Relaxed structures from a DFT study of an In dangling bond (backed by two As and two O) near the interface of Al2O3 on In-terminated InAs(001)

They can include metastable forms and reference structures, such as a clean host or a free molecule. Learned potentials proposed many of the starting structures, and made any amorphous part.

A reaction's end (Al62As40H2In48O104, charge +1, net moment 1 μB), relaxed in r2SCAN:
256
Lattice="12.2171 0 0 0 12.2171 0 -0.1269 -0.2775 28.9809" pbc="T T T"
In 3.285 5.452 0.016
O 10.137 10.044 0.006
In 2.7 0.21 0.328
In 6.29 8.748 0.517
In 11.935 9.031 0.508
In 6.159 3.031 0.626
In 8.92 6.132 0.571
In 9.214 11.845 0.656
As 1.348 4.218 1.427
As 4.399 7.345 1.64
As 1.427 10.615 1.77
As 10.696 1.382 1.894
As 4.387 1.529 1.868
As 7.36 10.627 1.991
As 10.589 7.438 2.085
As 7.507 4.616 2.163
In 0.029 5.822 3.242
In 2.946 8.992 3.206
In 2.801 3.031 3.327
In 9.112 2.955 3.389
In 8.993 9.063 3.413
In 12.19 12.096 3.438
In 5.847 12.171 3.447
In 5.835 6.073 3.503
As 1.43 7.483 4.797
As 7.495 1.444 4.878
As 4.321 4.487 4.945
As 10.649 4.465 4.899
As 4.367 10.532 4.877
As 10.553 10.601 4.899
As 1.41 1.466 4.951
As 7.428 7.596 4.956
In 9.019 6.009 6.343
In 12.07 9 6.343
In 5.935 2.959 6.391
In 2.897 12.094 6.428
In 8.995 12.115 6.419
In 12.069 2.945 6.487
In 2.87 6.052 6.481
In 5.919 9.106 6.484
As 4.421 1.427 7.942
As 7.461 4.516 7.889
As 10.5 7.538 7.916
As 1.328 10.565 7.909
As 10.491 1.435 7.967
As 1.332 4.527 8.005
As 4.409 7.56 8.015
As 7.449 10.64 7.995
In 8.956 3.002 9.438
In 12.025 12.096 9.439
In 5.925 -0.051 9.531
In 2.89 2.974 9.452
In 5.945 5.985 9.488
In 11.967 6.025 9.505
In 2.859 9.11 9.489
In 8.965 9.051 9.463
As 1.317 1.458 10.944
As 7.393 1.585 11.024
As 4.402 4.466 11.031
As 10.439 4.483 11.049
As 7.453 7.514 11.034
As 1.284 7.59 10.983
As 4.366 10.645 11.039
As 10.449 10.634 10.977
In 8.915 0.006 12.439
In 2.792 6.006 12.444
In 2.849 0.028 12.522
In 11.954 2.883 12.515
In 5.791 8.946 12.505
In 12.048 9.201 12.493
In 8.906 5.969 12.622
In 5.889 3.016 12.693
As 10.775 7.371 13.933
As 7.279 10.674 13.851
As 1.399 4.342 13.982
As 4.199 7.513 14.04
As 1.204 10.855 14.023
As 10.523 1.333 14.135
As 4.376 1.401 14.219
As 7.313 4.614 14.303
H 9.837 8.065 14.902
In 8.717 2.695 15.411
In 2.826 9.398 15.383
In 9.365 10.368 15.354
In 3.12 3.217 15.609
In 0.1 5.861 15.59
In 5.824 11.945 15.708
In 5.612 6.076 15.837
In 11.896 11.972 15.972
O 7.231 1.346 16.1
O 4.648 10.109 16.169
O 11.25 9.89 16.342
O 6.744 7.894 16.476
O 3.999 4.83 16.593
O 10.807 5.263 16.727
O 1.562 6.618 16.975
Al 5.283 8.737 17.091
O 1.41 -0.018 17.221
O 8.349 10.069 17.249
O 4.36 7.268 17.322
O 2.349 2.561 17.446
O 9.19 2.777 17.428
O 1.887 9.471 17.431
O 9.63 7.837 17.504
O 11.542 1.363 17.67
Al 3.166 5.98 17.744
Al 9.667 6.043 17.706
Al 7.926 8.371 17.665
Al 7.21 1.293 17.851
O 8.076 5.308 17.873
Al 10.813 9.153 17.857
O 5.984 0.038 17.973
Al 1.026 1.508 18.051
Al 1.372 7.955 18.105
Al 1.953 10.989 18.354
O 8.691 0.537 18.509
O 5.859 9.548 18.531
Al 8.302 3.749 18.589
Al 8.757 11.041 18.639
Al 10.113 1.767 18.656
O 6.815 2.766 18.764
O 10.484 10.628 18.814
O 12.041 8.376 18.896
Al 5.158 11.11 18.992
O 3.482 11.27 18.995
Al 2.902 3.025 19.083
O 2.637 4.766 19.07
O 2.552 7.294 19.215
O 7.538 7.703 19.261
O 10.037 5.928 19.423
O 5.503 5.092 19.455
O 1.646 1.898 19.726
O 0.849 11.41 19.814
O 9.302 3.016 19.902
O 11.823 3.451 19.88
Al 6.404 6.465 19.864
O 8.106 10.157 19.957
O 4.287 2.563 20.1
Al 5.822 3.51 20.053
Al 6.604 9.104 20.227
Al 11.292 11.44 20.154
O 10.709 0.888 20.255
Al 11.183 4.956 20.345
O 0.269 6.165 20.324
O 5.311 7.782 20.386
Al 1.919 5.546 20.507
Al 3.595 7.829 20.518
Al 11.679 7.767 20.581
O 5.614 10.678 20.754
Al 9.143 6.545 20.853
O 9.928 8.114 20.977
Al 0.623 2.705 21.104
O 7.517 6.052 21.211
O 3.018 9.332 21.23
Al 1.669 -0.119 21.309
Al 10.034 2.207 21.322
O 3.074 6.458 21.498
Al 8.976 9.69 21.461
O 10.653 10.502 21.519
O 3.416 -0.017 21.593
O 6 1.021 21.63
Al 4.279 1.567 21.641
O 6.748 3.548 21.571
O 1.618 4.142 21.638
O 10.232 5.435 21.792
Al 4.147 10.548 21.919
O 0.325 8.249 21.983
O 7.394 8.785 21.959
O 1.051 1.275 22.126
O 8.339 11.159 22.345
Al 6.644 11.684 22.266
O 11.354 2.744 22.381
O 0.906 10.889 22.379
O 8.818 1.679 22.46
Al 1.715 9.297 22.506
Al 7.082 2.13 22.603
Al 7.092 5.147 22.691
O 3.939 2.625 22.946
O 5.284 5.145 22.952
Al 4.021 6.377 22.963
Al 11.504 10.751 23.073
O 4.827 7.89 23.157
O 5.408 10.864 23.173
Al 1.426 4.558 23.384
Al 6.536 8.146 23.4
Al 9.016 0.156 23.51
O 10.907 0.191 23.498
O 8.533 4.435 23.476
O 0.076 5.631 23.503
Al 0.02 1.562 23.569
Al 10.379 5.189 23.595
O 3.05 10.349 23.586
O 7.168 0.537 23.796
Al 0.043 7.484 23.807
Al 4.844 3.715 23.908
O 1.814 8.204 23.861
O 2.818 5.529 24.035
O 7.224 6.606 23.972
O 6.45 2.88 24.164
O 11.559 9.391 24.182
O 0.998 3.09 24.257
O 10.414 6.873 24.269
Al 4.29 11.289 24.429
O 4.535 0.664 25.035
Al 8.349 3.612 25.047
O 6.593 9.065 24.984
O 8.97 11.312 24.986
Al 2.71 9.157 25.078
O 0.741 0.825 25.199
O 10.145 4.092 25.192
Al 6.529 1.258 25.343
O 4.554 4.535 25.519
Al 7.509 10.451 25.565
Al 3.402 5.92 25.712
O 0.338 7.522 25.695
Al 7.351 6.398 25.772
O 3.601 7.721 25.777
O 4.233 10.145 25.778
O 8.221 1.993 25.855
Al 1.331 2.416 25.854
Al 12.013 9.29 25.922
Al 10.477 6.961 26.024
O 1.473 10.122 26.03
O 7.311 4.614 26.131
Al 5.231 8.412 26.199
O 6.476 11.73 26.239
O 11.422 10.937 26.438
Al 0.737 11.762 26.429
O 8.775 7.11 26.502
Al 4.129 1.395 26.599
O 5.887 6.851 26.576
Al 9.733 11.155 26.605
O 5.671 2.256 26.664
O 2.811 2.415 26.667
Al 10.938 4.009 26.759
Al 5.707 4.055 26.761
O 0.206 3.104 26.983
O 2.284 5.633 27.044
O 11.386 5.698 27.003
O 10.739 8.478 26.956
O 8.432 9.961 26.964
Al 5.12 10.978 27.117
Al 0.749 6.574 27.163
Al 8.735 1.808 27.582
O 4.054 -0.014 27.728
O 9.501 0.225 27.723
O 5.512 9.396 27.73
Al 9.102 8.571 27.794
O 10.072 2.923 27.854
O 0.988 0.392 27.983
H 9.085 5.016 28.108
O 5.025 4.269 28.378
O 0.928 7.55 28.547
O 7.541 1.671 28.812
In 11.932 2.076 28.799
O 8.006 7.744 28.95

A reaction's end (Al62As40H2In48O104, charge +1, net moment 1 μB), relaxed in r2SCAN:
256
Lattice="12.2171 0 0 0 12.2171 0 -0.1269 -0.2775 28.9809" pbc="T T T"
In 3.286 5.437 0.015
In 2.671 0.196 0.318
In 6.299 8.729 0.508
In 11.936 9.063 0.532
In 6.164 3.011 0.619
In 8.937 6.117 0.576
In 9.216 11.83 0.642
As 1.358 4.2 1.422
As 4.417 7.325 1.643
As 4.393 1.503 1.849
As 1.444 10.611 1.794
As 10.711 1.363 1.875
As 7.382 10.599 1.989
As 10.609 7.434 2.08
As 7.522 4.594 2.153
In 0.053 5.82 3.244
In 2.985 8.985 3.22
In 2.833 3.019 3.323
In 9.139 2.942 3.385
In 9.02 9.048 3.432
In 5.876 12.165 3.441
In 5.864 6.055 3.509
In -0.01 12.099 3.452
As 1.464 7.471 4.797
As 7.526 1.434 4.878
As 10.683 4.451 4.897
As 4.411 10.526 4.884
As 10.59 10.583 4.911
As 1.453 1.456 4.957
As 4.359 4.462 4.951
As 7.47 7.565 4.968
In 5.978 2.943 6.417
In 9.065 5.984 6.37
In 12.122 8.99 6.362
In 2.951 12.095 6.447
In 9.034 12.106 6.42
In 12.121 2.946 6.49
In 2.907 6.038 6.477
In 5.972 9.095 6.485
As 7.513 4.492 7.929
As 10.571 7.505 7.941
As 1.393 10.552 7.926
As 4.475 1.414 7.984
As 10.553 1.419 7.961
As 1.393 4.51 8.02
As 4.454 7.548 8.002
As 7.504 10.624 8
In 12.1 12.103 9.445
In 2.957 2.987 9.496
In 9.024 2.957 9.459
In 5.969 5.981 9.494
In 12.055 6.011 9.541
In 9.045 9.049 9.457
In 2.94 9.104 9.503
In 5.992 -0.08 9.561
As 1.39 1.45 10.981
As 1.42 7.547 11.014
As 7.456 7.573 11.031
As 10.546 10.616 10.979
As 7.494 1.517 11.069
As 10.548 4.418 11.089
As 4.474 4.463 11.095
As 4.444 10.617 11.085
In 8.673 5.716 12.392
In 0.017 9.237 12.438
In 2.955 0.038 12.55
In 9.045 -0.042 12.499
In 12.044 2.812 12.615
In 2.945 6.054 12.575
In 5.81 8.934 12.63
In 5.967 2.95 12.713
H 10.286 6.766 13.355
As 7.395 10.668 13.919
As 1.451 4.364 14.034
As 1.305 10.873 14.043
As 10.571 1.287 14.244
As 4.486 1.376 14.28
As 7.38 4.546 14.342
As 4.41 7.415 14.275
As 10.965 7.812 14.259
In 2.936 9.392 15.349
In 9.184 9.492 15.313
In 8.864 2.752 15.555
In 3.239 3.24 15.616
In 0.135 5.909 15.602
In 6.011 11.969 15.791
In 11.943 11.961 15.971
O 7.329 1.457 16.234
In 6.034 5.875 16.331
O 11.066 10.026 16.31
O 4.724 10.126 16.253
O 6.874 7.944 16.592
O 4.152 4.788 16.684
O 10.706 5.52 16.651
O 1.651 6.6 16.959
Al 5.315 8.681 17.073
O 1.489 -0.047 17.21
O 8.338 10.236 17.213
O 2.432 2.551 17.435
O 1.88 9.451 17.404
O 7.85 5.334 17.53
Al 9.441 6.195 17.54
O 4.475 7.217 17.539
O 9.42 3.028 17.563
O 9.5 7.995 17.624
O 11.626 1.346 17.682
Al 3.224 5.94 17.735
Al 10.788 9.248 17.859
Al 7.295 1.383 17.978
Al 1.118 1.485 18.015
Al 7.793 8.669 17.952
O 6.125 0.059 18.089
Al 1.349 7.941 18.063
Al 2.007 10.953 18.343
O 6.03 9.494 18.517
O 8.804 0.696 18.607
Al 8.801 11.188 18.605
Al 8.422 3.979 18.664
Al 10.351 1.996 18.759
O 6.954 2.902 18.82
O 12.001 8.37 18.823
O 10.508 10.711 18.818
O 3.565 11.147 18.958
Al 5.244 11.067 18.967
Al 2.928 3.052 19.075
O 2.613 4.782 19.053
O 9.573 5.599 19.261
O 2.388 7.283 19.295
O 5.479 5.097 19.448
O 7.535 7.605 19.409
O 1.677 1.909 19.705
O 11.757 3.358 19.678
O 8.143 10.084 19.838
O 0.887 11.414 19.797
Al 6.251 6.492 19.983
O 4.325 2.564 20.067
O 9.353 3.154 20.072
Al 5.849 3.526 20.064
Al 10.899 4.783 20.236
O 0.02 6.046 20.159
Al 11.328 11.476 20.162
O 10.775 0.931 20.331
Al 6.58 9.097 20.325
Al 1.769 5.596 20.417
O 5.213 7.85 20.399
Al 11.634 7.709 20.509
Al 3.49 7.827 20.541
Al 8.947 6.584 20.724
O 5.628 10.655 20.746
O 9.892 8.078 20.824
Al 0.559 2.691 21.005
O 2.963 9.354 21.212
Al 1.657 -0.108 21.305
O 7.376 6.057 21.291
Al 9.971 2.158 21.407
Al 8.994 9.691 21.396
O 1.499 4.158 21.54
O 2.983 6.427 21.49
O 10.65 10.485 21.491
O 3.403 -0.019 21.553
O 5.975 1.008 21.635
Al 4.26 1.569 21.608
O 6.706 3.538 21.609
O 10.089 5.491 21.685
O 0.318 8.193 21.888
Al 4.113 10.544 21.9
O 7.406 8.785 21.973
O 0.999 1.29 22.079
O 11.321 2.801 22.336
O 8.325 11.174 22.262
Al 6.62 11.677 22.274
O 0.87 10.9 22.358
O 8.762 1.665 22.53
Al 1.654 9.294 22.466
Al 7.028 2.116 22.629
Al 7.024 5.118 22.745
O 3.86 2.616 22.904
O 5.21 5.12 22.963
Al 3.945 6.355 22.953
O 4.801 7.855 23.105
Al 11.471 10.768 23.058
O 5.378 10.834 23.151
Al 1.352 4.551 23.303
O 0.003 5.63 23.404
Al 6.504 8.113 23.409
Al 8.972 0.116 23.527
O 10.865 0.205 23.467
Al -0.004 1.587 23.537
O 8.494 4.408 23.478
Al 10.31 5.211 23.499
O 3.021 10.346 23.561
O 7.129 0.477 23.808
Al 0.002 7.467 23.754
O 1.785 8.187 23.803
Al 4.761 3.681 23.902
O 2.741 5.493 24.017
O 7.165 6.573 24.002
O 11.553 9.37 24.109
O 6.356 2.831 24.163
O 0.951 3.097 24.216
O 10.363 6.876 24.212
Al 4.268 11.261 24.419
O 4.503 0.641 25.015
O 6.547 9.039 24.977
Al 2.681 9.133 25.034
O 8.946 11.237 24.971
Al 8.366 3.607 25.066
O 0.717 0.829 25.155
O 10.133 4.104 25.172
Al 6.488 1.237 25.341
O 4.505 4.516 25.514
O 0.309 7.501 25.634
Al 7.466 10.423 25.568
Al 3.337 5.885 25.693
O 3.575 7.685 25.72
O 8.195 1.972 25.827
Al 1.303 2.421 25.814
Al 7.307 6.367 25.798
O 4.201 10.113 25.763
Al 11.992 9.277 25.864
Al 10.438 6.944 25.968
O 1.449 10.108 25.972
O 7.274 4.58 26.125
Al 5.189 8.384 26.205
O 6.434 11.704 26.234
O 11.403 10.934 26.358
Al 0.718 11.755 26.382
O 8.747 7.063 26.494
Al 4.09 1.369 26.581
O 2.791 2.413 26.608
O 5.857 6.837 26.611
Al 9.715 11.073 26.619
O 5.636 2.223 26.664
Al 5.666 4.021 26.749
Al 10.925 4.012 26.741
O 10.673 8.495 26.833
O 0.199 3.116 26.957
O 2.244 5.637 27.047
O 11.359 5.708 26.978
O 8.364 9.926 26.973
Al 0.715 6.59 27.132
Al 5.078 10.951 27.112
Al 8.727 1.772 27.555
O 4.008 -0.038 27.704
O 9.475 0.183 27.691
O 5.463 9.373 27.732
O 10.065 2.891 27.808
Al 9.087 8.538 27.761
O 0.975 0.374 27.94
H 9.11 4.999 28.111
O 5.01 4.242 28.37
O 0.883 7.641 28.457
O 7.539 1.651 28.789
In 11.935 2.066 28.771
O 8.021 7.727 28.947
O 10.035 9.776 28.894

A reaction's end (Al62As40H2In48O104, charge +1, net moment 1 μB), relaxed in r2SCAN:
256
Lattice="12.2171 0 0 0 12.2171 0 -0.1269 -0.2775 28.9809" pbc="T T T"
In 3.286 5.428 0.005
O 10.124 10.03 0.016
In 2.692 0.167 0.319
In 11.933 9.026 0.444
In 8.947 6.121 0.526
In 6.302 8.726 0.484
In 6.166 2.957 0.573
In 9.196 11.855 0.61
As 1.386 4.171 1.429
As 4.44 7.303 1.629
As 1.451 10.559 1.757
As 10.73 1.32 1.899
As 4.409 1.478 1.855
As 10.643 7.397 2.041
As 7.397 10.586 1.978
As 7.551 4.552 2.091
In 0.082 5.784 3.211
In 2.999 8.951 3.182
In 2.86 3.003 3.318
In 9.161 2.92 3.353
In 9.059 9.025 3.367
In 0.022 12.037 3.428
In 5.899 12.141 3.427
In 5.911 6.024 3.457
As 1.502 7.423 4.777
As 1.483 1.407 4.921
As 7.563 1.401 4.859
As 4.411 4.441 4.922
As 10.715 4.412 4.867
As 7.519 7.531 4.913
As 4.44 10.479 4.85
As 10.621 10.532 4.892
In 9.105 5.953 6.33
In 12.16 8.937 6.34
In 6.021 2.917 6.391
In 6.022 9.053 6.437
In 2.986 12.05 6.405
In 9.072 12.067 6.401
In 12.142 2.882 6.452
In 2.955 5.996 6.467
As 4.523 1.358 7.925
As 10.581 1.379 7.946
As 7.57 4.451 7.889
As 10.612 7.449 7.906
As 1.434 10.515 7.881
As 1.434 4.427 7.966
As 4.537 7.495 7.963
As 7.548 10.572 7.967
In 9.083 8.987 9.443
In 3.022 9.078 9.433
In 12.126 12.041 9.422
In 2.982 2.885 9.456
In 9.058 2.933 9.462
In 6.061 5.94 9.489
In 12.076 5.905 9.494
In 6.042 12.105 9.528
As 1.497 7.467 10.835
As 10.614 10.53 10.945
As 1.416 1.366 10.964
As 7.555 1.455 11.038
As 4.536 4.364 10.983
As 7.587 7.465 11.012
As 4.482 10.602 11.031
As 10.568 4.379 11.076
In 2.965 5.947 12.399
In 0.033 9.004 12.36
In 6.024 9.006 12.512
In 9.111 12.092 12.478
In 2.961 -0.045 12.573
In 12.104 2.802 12.584
In 9.103 5.985 12.631
In 6.015 2.911 12.661
As 4.39 7.495 13.915
As 10.843 7.499 13.898
As 7.494 10.663 13.934
As 1.447 4.428 13.966
As 1.411 10.566 13.979
As 10.655 1.217 14.19
As 4.455 1.395 14.223
As 7.464 4.535 14.202
In 9.204 9.155 15.175
In 8.778 2.592 15.383
In 3.187 3.299 15.548
In 0.016 5.945 15.535
In 2.927 9.131 15.546
H 8.25 7.695 15.612
In 5.734 6.003 15.665
In 12.005 11.671 15.746
In 5.885 11.882 15.732
O 7.198 1.332 16.007
O 4.739 10.09 16.113
O 11 9.893 16.264
O 4.01 5.019 16.528
O 10.886 5.115 16.742
O 6.403 7.562 16.915
O 1.394 6.719 16.986
O 3.792 7.705 17.127
O 1.187 0.068 17.227
Al 5.176 8.774 17.216
O 2.381 2.612 17.345
O 8.308 9.806 17.265
O 8.927 2.671 17.426
O 1.741 9.625 17.481
Al 3.036 6.115 17.61
O 9.742 7.724 17.594
Al 7.956 8.068 17.609
Al 9.791 5.945 17.737
Al 7.253 1.364 17.78
O 11.45 1.766 17.782
O 8.142 5.337 17.796
O 6.003 0.083 17.941
Al 0.921 1.678 17.935
Al 10.734 9.194 17.86
Al 1.319 8.073 18.137
O 8.652 0.464 18.446
Al 1.852 11.142 18.396
Al 8.667 10.957 18.533
Al 8.204 3.788 18.574
O 5.715 9.635 18.607
Al 9.977 1.755 18.713
O 6.711 2.798 18.735
O 10.43 10.67 18.8
O 11.993 8.461 18.922
O 3.423 11.475 18.922
Al 2.928 3.133 18.97
O 2.603 4.871 18.96
Al 5.099 11.243 19.005
O 2.439 7.352 19.292
O 7.563 7.705 19.326
O 5.511 5.137 19.437
O 10.007 5.88 19.481
O 1.585 2.124 19.597
O 9.195 3.046 19.862
Al 6.368 6.514 19.918
O 0.779 11.529 19.883
O 8.037 10.222 19.956
O 4.222 2.644 20.093
Al 5.787 3.548 20.057
Al 6.565 9.171 20.207
Al 11.186 11.518 20.159
O 10.609 0.944 20.308
O 0.229 6.189 20.334
Al 1.937 5.693 20.431
O 5.262 7.836 20.355
O 11.542 3.4 20.467
Al 11.129 5.047 20.533
Al 3.553 7.921 20.545
Al 11.636 7.831 20.578
Al 9.064 6.621 20.842
O 5.543 10.791 20.772
Al 0.823 2.798 21.039
O 9.892 8.168 20.958
O 2.97 9.428 21.235
O 7.461 6.085 21.259
Al 1.534 -0.056 21.419
Al 10.088 2.407 21.365
Al 8.926 9.744 21.437
O 3.088 6.52 21.501
O 10.607 10.541 21.53
O 3.291 0.091 21.624
Al 4.22 1.652 21.649
O 6.69 3.595 21.582
O 1.712 4.229 21.574
O 5.92 1.096 21.662
O 10.119 5.536 21.875
O 7.352 8.819 21.941
Al 4.084 10.658 21.935
O 0.304 8.285 21.972
O 0.829 1.405 22.107
O 8.275 11.182 22.345
Al 6.596 11.751 22.25
O 8.767 1.691 22.35
Al 1.662 9.344 22.52
O 0.845 10.941 22.472
Al 7.07 2.188 22.61
Al 7.085 5.159 22.729
O 3.823 2.712 22.941
O 10.99 2.986 22.922
O 5.277 5.182 22.997
Al 4.03 6.423 22.965
Al 11.421 10.774 23.105
O 4.824 7.936 23.158
O 5.362 10.946 23.18
Al 8.981 0.216 23.446
Al 1.502 4.583 23.355
O 0.134 5.622 23.409
Al 6.537 8.169 23.391
O 10.854 0.229 23.508
O 8.467 4.352 23.519
Al 10.446 4.972 23.589
O 3.019 10.403 23.602
Al 12.074 1.707 23.65
O 7.156 0.593 23.792
Al 0.021 7.437 23.797
O 1.796 8.232 23.85
Al 4.788 3.746 23.918
O 2.844 5.578 24.039
O 7.23 6.632 23.981
O 6.341 2.866 24.189
O 11.497 9.377 24.181
O 1.074 3.146 24.277
O 10.475 6.741 24.299
Al 4.263 11.328 24.454
O 8.943 11.353 24.945
O 6.581 9.093 24.974
O 4.494 0.705 25.066
Al 8.348 3.638 25.123
Al 2.69 9.179 25.069
O 0.65 0.901 25.234
Al 6.493 1.295 25.336
O 10.083 4.145 25.335
Al 7.5 10.482 25.536
O 4.511 4.532 25.553
Al 3.406 5.953 25.719
O 0.37 7.519 25.692
Al 7.34 6.419 25.773
O 3.586 7.752 25.777
O 4.222 10.166 25.786
O 8.181 2.019 25.901
Al 1.322 2.465 25.879
Al 12.003 9.276 25.901
Al 10.474 6.913 26.031
O 1.454 10.147 26.012
O 7.272 4.639 26.161
Al 5.22 8.443 26.18
O 6.461 11.749 26.227
O 11.404 10.922 26.413
Al 0.701 11.78 26.407
O 8.769 7.132 26.493
Al 9.725 11.192 26.537
Al 4.108 1.408 26.641
O 5.869 6.881 26.57
O 5.657 2.258 26.73
O 2.771 2.401 26.754
Al 5.68 4.061 26.772
Al 10.907 4.038 26.868
O 8.449 9.982 26.929
O 0.179 3.118 27.021
O 10.761 8.445 26.972
O 2.296 5.64 27.054
O 11.409 5.717 27.076
Al 5.124 10.99 27.118
Al 0.768 6.595 27.17
Al 8.738 1.792 27.601
O 9.554 0.235 27.694
O 5.521 9.41 27.726
O 4.057 -0.016 27.751
Al 9.108 8.583 27.766
O 10.056 2.916 27.948
O 0.968 0.352 27.994
H 9.086 5.039 28.035
O 5.034 4.265 28.405
O 0.987 7.568 28.553
In 11.93 2.022 28.796
O 7.57 1.541 28.851
O 8.028 7.738 28.94
